- cubic diamond (carbon), O(C)-Mg(C) associate, charge 0, C1 but nearly Cs symmetry, atom: the defect's O, with 2 C and 1 Mg as neighbours: HSE06 at r2SCAN's lattice (remark: the ground state's spin is unsure) single-atom (Einstein) wavenumber (stiffest axis, with all other atoms held) 912 cm-1
- 2H-molybdenum disulfide, N(S)-F(S) associate, 2H polytype, at the measured lattice, charge 0, C3v symmetry, atom: the defect's F, with 3 Mo and 1 N as neighbours: r²SCAN single-atom (Einstein) wavenumber (stiffest axis, with all other atoms held) 409 cm-1, single-atom (Einstein) wavenumber (middle axis, with all other atoms held) 212 cm-1, single-atom (Einstein) wavenumber (softest axis, with all other atoms held) 210 cm-1
- HfO2 in Pca21, Y on Hf's site next to interstitial H, charge -2, C1 symmetry, atom: the defect's H, with 2 Hf, 5 O and 1 Y as neighbours: r²SCAN single-atom (Einstein) wavenumber (stiffest axis, with all other atoms held) 1488 cm-1, single-atom (Einstein) wavenumber (middle axis, with all other atoms held) 1217 cm-1, single-atom (Einstein) wavenumber (softest axis, with all other atoms held) 1102 cm-1
- diamond cubic silicon, Li(i)-Ge(Si) associate, charge +1, C3v symmetry, atom: the defect's Li, with 1 Ge and 9 Si as neighbours: HSE06 at r2SCAN's lattice single-atom (Einstein) wavenumber (stiffest axis, with all other atoms held, 64-site cell, one k-point) 398 cm-1
- BN in F-43m, C on N's site next to interstitial H, charge 0, Cs symmetry, atom: the defect's C, with 1 H and 4 B as neighbours: r²SCAN single-atom (Einstein) wavenumber (stiffest axis, with all other atoms held) 1212 cm-1, single-atom (Einstein) wavenumber (middle axis, with all other atoms held) 1029 cm-1, single-atom (Einstein) wavenumber (softest axis, with all other atoms held) 696 cm-1
- wurtzite aluminum nitride, O(N)-Hf(Al) associate, charge -2, C1 symmetry, atom: the defect's O, with 3 Al and 1 Hf as neighbours: RPBE at r2SCAN's lattice single-atom (Einstein) wavenumber (stiffest axis, with all other atoms held, 72-site cell, one k-point) 650 cm-1
- 2H-tungsten diselenide, O(Se)-Cl(Se) associate, 2H polytype, at the measured lattice, charge 0, Cs symmetry, atom: the defect's O, with 3 W as neighbours: r²SCAN single-atom (Einstein) wavenumber (stiffest axis, with all other atoms held) 500 cm-1, single-atom (Einstein) wavenumber (middle axis, with all other atoms held) 494 cm-1, single-atom (Einstein) wavenumber (softest axis, with all other atoms held) 480 cm-1
- 3C-silicon carbide in #216, Va(Si)-C(Si) associate, 3C polytype, charge -1, Cs symmetry, atom: the defect's C, with 4 C as neighbours: r²SCAN single-atom (Einstein) wavenumber (stiffest axis, with all other atoms held) 773 cm-1, single-atom (Einstein) wavenumber (middle axis, with all other atoms held) 684 cm-1, single-atom (Einstein) wavenumber (softest axis, with all other atoms held) 625 cm-1
- zirconium silicate (ZrSiO4) in #141, P(Si)-Al(Si) associate, charge 0, Cs symmetry, atom: the defect's P, with 4 O as neighbours: r²SCAN single-atom (Einstein) wavenumber (stiffest axis, with all other atoms held) 805 cm-1, single-atom (Einstein) wavenumber (middle axis, with all other atoms held) 712 cm-1, single-atom (Einstein) wavenumber (softest axis, with all other atoms held) 701 cm-1
- monoclinic zirconia, Si(Zr)-F(O) associate, charge +1, at a 3-fold site of O, C1 symmetry, atom: the defect's Si, with 5 O as neighbours: RPBE at r2SCAN's lattice single-atom (Einstein) wavenumber (stiffest axis, with all other atoms held) 513 cm-1
- alpha-quartz germanium dioxide, P(Ge)-Hf(Ge) associate, charge +1, C1 symmetry, atom: the defect's P, with 4 O as neighbours: r²SCAN single-atom (Einstein) wavenumber (stiffest axis, with all other atoms held) 780 cm-1, single-atom (Einstein) wavenumber (middle axis, with all other atoms held) 725 cm-1, single-atom (Einstein) wavenumber (softest axis, with all other atoms held) 719 cm-1
- hexagonal La2O3 in P-3m1, Al on La's site next to N on O's site, charge -1, at a 4-fold site of O, C1 but nearly Cs symmetry, atom: the defect's N, with 1 Al, 3 La and 1 O as neighbours: r²SCAN single-atom (Einstein) wavenumber (stiffest axis, with all other atoms held) 626 cm-1, single-atom (Einstein) wavenumber (middle axis, with all other atoms held) 416 cm-1, single-atom (Einstein) wavenumber (softest axis, with all other atoms held) 366 cm-1
- zinc-blende GeSi, O(i)-O(i) associate, an ordered alloy, charge 0, Cs symmetry, atom: the other of the defect's two O, with 1 Si and 1 Ge as neighbours: r²SCAN single-atom (Einstein) wavenumber (stiffest axis, with all other atoms held) 824 cm-1, single-atom (Einstein) wavenumber (middle axis, with all other atoms held) 462 cm-1, single-atom (Einstein) wavenumber (softest axis, with all other atoms held) 172 cm-1
- theta-alumina, Si(Al)-Si(Al) associate, charge 0, Cs symmetry, atom: the other of the defect's two Si, with 4 O and 1 Si as neighbours: RPBE at r2SCAN's lattice single-atom (Einstein) wavenumber (stiffest axis, with all other atoms held) 549 cm-1
- β-Ga2O3 in C2/m, Be on Ga's site next to Ge on Ga's site, charge +1, at a 4-fold site of Ga, C1 symmetry, atom: the defect's Be, with 4 O as neighbours: r²SCAN single-atom (Einstein) wavenumber (stiffest axis, with all other atoms held) 667 cm-1, single-atom (Einstein) wavenumber (middle axis, with all other atoms held) 606 cm-1, single-atom (Einstein) wavenumber (softest axis, with all other atoms held) 388 cm-1